First-principles data

Zr2Si in I4/mcm, Cd substituting for Si, 25% Cd | vdW-DF-cx | N(E) within ~0.4 eV of E$_F$ 0.788 states/eV per atom
Sr$_2$SnS$_3$(001) surface in C2/c, #15, 7.9 Å film | PET-OMat-S (machine-learned potential) | surface energy γ 0.38 J/m^2